Calculated properties

Formula & Space group & Functional & Remark & Result \\
\hline
In3GaAl2P4As2 & Cm & DFT (r2SCAN) & - & orientationally averaged effective hole mass (harmonic average) 0.212 m_0; maximum zone-centre vibrational frequency of the computational cell 415.3 cm^-1; formation energy referenced to the Cm phases of Ga$_{2}$AlP$_{2}$As and In$_{2}$AlP$_{2}$As -3.899 meV atom⁻¹ \\
ZrSrP$_{2}$O$_{8}$ & No. 147 & DFT (r2SCAN) & - & orientationally averaged effective hole mass (harmonic average) 2.242 m_0 \\
CuIrS2 & P21/m & DFT (PBEsol) & doubtful & orientationally averaged effective hole mass (harmonic average) 0.782 m_0 \\
PtRbO$_{6}$Br & No. 149 & DFT (r2SCAN) & doubtful: two programs disagree under PBEsol & orientationally averaged effective hole mass (harmonic average) 4.926 m_0 \\